Simulation summary

Q: What does rev-vdW-DF2 give for the band of the Ga-O stretch of O bonded to Ga and Si (one mode per cell) at the reacting site before the step O-SiH2(NEt2)* + H2O → O-SiH2(OH)* + HNEt2 (earlier: SiH2(NEt2)2 binds at O-H and loses NEt2 as HNEt2) on amorphous InGaZnO4 with 6.9 OH per nm² (1.2 nm² cell) (remark: one small patch, and a learned potential made the glass)?
A: The mean length of the stretching bonds is 1.817 Å.